At the r2SCAN level, tetragonal Ga2HfNb2 (P4/mbm, tetragonal) shows a L* (CIELAB colour) of 73, a redness (a*) of 1, a CIELAB yellow-blue coordinate b* of 0.00 and a C* (CIELAB color) of 1.
According to r2SCAN, La3Ru2Sn3 (C2/m) has a L* (CIELAB colour) of 77, a redness (a*) of 0.00, a CIELAB yellow-blue coordinate b* of 3 and a C* (CIELAB color) of 3.
According to r2SCAN, hexagonal AlCaGa (P63mc, hexagonal) has a L* (CIELAB colour) of 86, a redness (a*) of -1, a CIELAB yellow-blue coordinate b* of 6 and a C* (CIELAB color) of 6.
At the r2SCAN level, Ba3GaSb2O9 (P-3m1) shows a L* (CIELAB colour) of 27, a redness (a*) of 11, a CIELAB yellow-blue coordinate b* of -10 and a C* (CIELAB color) of 15.
According to r2SCAN, CaRhSn (P-62m) has a L* (CIELAB colour) of 80, a redness (a*) of 3, a CIELAB yellow-blue coordinate b* of 5 and a C* (CIELAB color) of 6.
At the r2SCAN level, Heusler Pt2ScSn shows a L* (CIELAB colour) of 73, a redness (a*) of 16, a CIELAB yellow-blue coordinate b* of 18 and a C* (CIELAB color) of 24.
At the r2SCAN level, monoclinic C3Nb5Sc (C2/m, monoclinic) shows a L* (CIELAB colour) of 76, a redness (a*) of 0.00, a CIELAB yellow-blue coordinate b* of 1 and a C* (CIELAB color) of 1.
At the r2SCAN+rVV10 level, orthorhombic lanthanum ditelluride (Pma2, orthorhombic) shows a L* (CIELAB colour) of 63, a redness (a*) of 4, a CIELAB yellow-blue coordinate b* of -3 and a C* (CIELAB color) of 5.
At the r2SCAN level, rhombohedral AgBi2O6Pt (R3, rhombohedral) shows a L* (CIELAB colour) of 57, a redness (a*) of -1, a CIELAB yellow-blue coordinate b* of -2 and a C* (CIELAB color) of 2.
According to r2SCAN, Hf2TiAl (P4/mmm) has a L* (CIELAB colour) of 81, a redness (a*) of 2, a CIELAB yellow-blue coordinate b* of 3 and a C* (CIELAB color) of 3.
According to r2SCAN, rhombohedral Ca3Pd8Sr (R3m, rhombohedral) has a L* (CIELAB colour) of 81, a redness (a*) of 0.00, a CIELAB yellow-blue coordinate b* of 10 and a C* (CIELAB color) of 10.
According to r2SCAN, Sc3MgPt2 (P4/mmm) has a L* (CIELAB colour) of 76, a redness (a*) of 0.00, a CIELAB yellow-blue coordinate b* of 14 and a C* (CIELAB color) of 14.
According to r2SCAN, rhombohedral AgPd2PtSc4 (R-3m, rhombohedral) has a L* (CIELAB colour) of 71, a redness (a*) of 13, a CIELAB yellow-blue coordinate b* of 24 and a C* (CIELAB color) of 27.
At the r2SCAN level, orthorhombic La2Pt8Sb (Amm2, orthorhombic) shows a L* (CIELAB colour) of 79, a redness (a*) of 2, a CIELAB yellow-blue coordinate b* of 4 and a C* (CIELAB color) of 5.
At the r2SCAN level, InHf3N2 (P63/mmc) shows a L* (CIELAB colour) of 82, a redness (a*) of -1, a CIELAB yellow-blue coordinate b* of 9 and a C* (CIELAB color) of 9.
According to r2SCAN, orthorhombic Ga3Ru2Y3 (Cmcm, orthorhombic) has a L* (CIELAB colour) of 78, a redness (a*) of 2, a CIELAB yellow-blue coordinate b* of 5 and a C* (CIELAB color) of 6.
At the r2SCAN level, cubic InIrPdSc (F-43m, cubic) shows a L* (CIELAB colour) of 71, a redness (a*) of 5, a CIELAB yellow-blue coordinate b* of 0.00 and a C* (CIELAB color) of 5.
At the r2SCAN level, monoclinic Ag8In2Sc (C2/m, monoclinic) shows a L* (CIELAB colour) of 87, a redness (a*) of 0.00, a CIELAB yellow-blue coordinate b* of 0.00 and a C* (CIELAB color) of 0.00.
At the r2SCAN level, tetragonal MnNi2Rh (P4/mmm, tetragonal) shows a L* (CIELAB colour) of 82, a redness (a*) of -4, a CIELAB yellow-blue coordinate b* of -2 and a C* (CIELAB color) of 4.
At the r2SCAN level, orthorhombic In4IrPdSc2 (Amm2, orthorhombic) shows a L* (CIELAB colour) of 76, a redness (a*) of 3, a CIELAB yellow-blue coordinate b* of 0.00 and a C* (CIELAB color) of 3.
According to r2SCAN, La3Rh2 (R-3c) has a L* (CIELAB colour) of 75, a redness (a*) of 0.00, a CIELAB yellow-blue coordinate b* of 1 and a C* (CIELAB color) of 1.
According to r2SCAN, orthorhombic HfN4Ti3 (Cmmm, orthorhombic) has a L* (CIELAB colour) of 89, a redness (a*) of -7, a CIELAB yellow-blue coordinate b* of 45 and a C* (CIELAB color) of 45.
According to r2SCAN, orthorhombic Al2Au8Si (Immm, orthorhombic) has a L* (CIELAB colour) of 84, a redness (a*) of 1, a CIELAB yellow-blue coordinate b* of 2 and a C* (CIELAB color) of 2.
At the r2SCAN level, monoclinic GaIn5Zn (C2/c, monoclinic) shows a L* (CIELAB colour) of 96, a redness (a*) of 0.00, a CIELAB yellow-blue coordinate b* of 0.00 and a C* (CIELAB color) of 0.00.
At the r2SCAN level, cubic CuSbZn (F-43m, cubic) shows a L* (CIELAB colour) of 82, a redness (a*) of -6, a CIELAB yellow-blue coordinate b* of -10 and a C* (CIELAB color) of 12.
According to r2SCAN, MgPd4Cu (C2/m) has a L* (CIELAB colour) of 81, a redness (a*) of 1, a CIELAB yellow-blue coordinate b* of 4 and a C* (CIELAB color) of 4.
At the r2SCAN level, orthorhombic La3Pd2Si3 (Cmcm, orthorhombic) shows a L* (CIELAB colour) of 72, a redness (a*) of 1, a CIELAB yellow-blue coordinate b* of 1 and a C* (CIELAB color) of 2.
According to r2SCAN, rhombohedral AsBa2PPd6 (R-3m, rhombohedral) has a L* (CIELAB colour) of 73, a redness (a*) of 0.00, a CIELAB yellow-blue coordinate b* of 1 and a C* (CIELAB color) of 1.
At the r2SCAN level, tetragonal CHf2Sc2Sn2 (I4/mmm, tetragonal) shows a L* (CIELAB colour) of 75, a redness (a*) of -6, a CIELAB yellow-blue coordinate b* of 4 and a C* (CIELAB color) of 7.
At the r2SCAN level, tetragonal Ca2Pt4Sb3Sn (P-4m2, tetragonal) shows a L* (CIELAB colour) of 75, a redness (a*) of 0.00, a CIELAB yellow-blue coordinate b* of 12 and a C* (CIELAB color) of 12.
According to r2SCAN, rhombohedral Hf6NS (R-3, rhombohedral) has a L* (CIELAB colour) of 76, a redness (a*) of 0.00, a CIELAB yellow-blue coordinate b* of 1 and a C* (CIELAB color) of 1.
According to r2SCAN, Rh2CuAl3 (Cmmm) has a L* (CIELAB colour) of 74, a redness (a*) of 2, a CIELAB yellow-blue coordinate b* of 12 and a C* (CIELAB color) of 13.